First-principles data

Crystal	System	Functional	Remark	Result
pristine (100) surface of TiN	reaction RuCpEt(CO)2 → Ru(C5H5)Et(CO)* + CO* (RuCpEt(CO)2 = dicarbonyl(cyclopentadienyl)(ethyl)ruthenium) at a full inhibitor layer of acetic acid (bound by AcOH → C2H3O2* + ½ H2; 5.6 per nm²), 1.78 nm² periodic slab model	r²SCAN+rVV10	not checked against measurements; a product has no bond to the surface, and might desorb; its electronic state is in doubt	reaction energy from the separated reactants to the adsorbed products 1.73 eV
a-SiO2 with an OH site density of 4.1 sites/nm²	reaction [C4H9O3P]H* + Hf(MeCp)2Me(OMe) → [C4H9O3P]Hf(MeCp)2(OMe)* + CH4 (Hf(MeCp)2Me(OMe) = methoxo(methyl)bis(methylcyclopentadienyl)hafnium) at a full inhibitor layer of butylphosphonic acid (bound by BuPO3H2 + OH* → PC4H10O3* + H2O; 3.4 per nm²), lateral cell area 1.45 nm², under 10 Pa of gas	transition-state theory on ωB97M-V//r²SCAN+rVV10	not checked against measurements; a spectator ligand has slipped on or left its metal; from a constrained structure, not a true saddle; one patch of a glass that a learned potential made; the separated products may be too high; the slab has a lower form; the top may be a constrained point on the way into the layer; with estimated vibrations	base-10 logarithm of the per-site net rate in s⁻¹ at 150 °C, assuming no competing reactions -7.0; base-10 logarithm of the per-site net rate in s⁻¹ at 250 °C, assuming no competing reactions -6.2; base-10 logarithm of the per-site net rate in s⁻¹ at 350 °C, assuming no competing reactions -5.7
bare tungsten(110)	tetrakis(dimethylamido)hafnium adsorbed on a full inhibitor layer of FC6H4NH2 (bound by FC6H4NH2 → C6H5NF* + ½ H2; 2.7 per nm²), 1.48 nm² periodic slab model	transition-state theory on r²SCAN+rVV10	not checked against measurements; with estimated vibrations	activation energy of non-dissociative desorption at 250 °C (Arrhenius) 0.91 eV; log10 of the attempt frequency for molecular desorption in s⁻¹ at 250 °C 19.1; 150 °C rate constant for desorption as the intact molecule, as log10(k/s⁻¹) 8.3; 250 °C rate constant for desorption as the intact molecule, as log10(k/s⁻¹) 10.4; 350 °C rate constant for desorption as the intact molecule, as log10(k/s⁻¹) 11.7
hydroxylated monoclinic HfO2(-111), with 2.3 terminal OH and 2.3 bridging OH per nm²	reaction [C4H9S]* + MoO2Cl2 → Cl* + [C4H9S]MoO2Cl at a full inhibitor layer of butanethiol (bound by BuSH + OH* → C4H9S* + H2O; 3.8 per nm²), 1.31 nm² cell, gas at 10 Pa	transition-state theory on ωB97M-V//r²SCAN+rVV10	not checked against measurements; in the adsorbed product the ligand only bridges to the surface; with estimated vibrations	Arrhenius activation energy for desorption of the gaseous product at 400 °C 1.63 eV; log10 of the rate coefficient for desorption of the gaseous product in s⁻¹ at 400 °C 6.5
bare Ru(0001)	reaction [C8H17S]* + Ru(tmm)(CO)3 → [C8H17S]Ru(tmm)(CO)2* + CO (Ru(tmm)(CO)3 = tricarbonyl(trimethylenemethane)ruthenium) at a full inhibitor layer of 1-octanethiol (bound by OctSH → C8H17S* + ½ H2; 5.7 per nm²), less one molecule per cell,, 1.57 nm² cell, gas at 10 Pa	transition-state theory on optB88-vdW//r²SCAN+rVV10	not checked against measurements; from a constrained structure, not a true saddle; the reference layer relaxed to a lower form; the top may be a constrained point on the way into the layer; with estimated vibrations	log10 of the surface reaction rate constant relative to the adsorbed state, k in s⁻¹, T = 250 °C -1.0
bare copper(111)	tris(acetylacetonato)rhodium adsorbed, lateral cell area 1.48 nm², under 10 Pa of gas	transition-state theory on r²SCAN+rVV10	a lower, reacted state exists	log10 of the equilibrium fractional coverage by the intact molecule at 250 °C, ignoring reactions -6.5